Computed values

Calculations on Zn substituting for Mg (10-fold site) in BaMg9Al3 (C2/m) (1 in 36) with DFT (PBEsol) yield a density of states within about 0.4 eV of the Fermi level of 0.419 states/eV per atom.